First-principles data

BaSrSi (space group No. 216) by vdW-DF2 (remark: doubtful: the gap is so narrow that the bands may be inverted) -> hole effective mass (harmonic mean over directions) 0.609 m0
Mo3Rh5 (space group Amm2) by PET-MAD-S 1.6 (machine-learned potential) -> B0 229 GPa